DFT results

Task: estimate the rev-vdW-DF2 result for AlHF2* → AlHF* + F* on Ru(0001) (remark: this method missed its lab check).
Answer: energy barrier for the surface reaction from the adsorbed initial state 0.97 eV and apparent activation energy relative to the gas-phase reactant -1.44 eV

Task: estimate the rev-vdW-DF2 result for the reaction SiHN(CH3)2* → SiN(CH3)2* + H* on Mo(321) (remark: this method missed its lab check).
Answer: energy barrier for the surface reaction from the adsorbed initial state 0.08 eV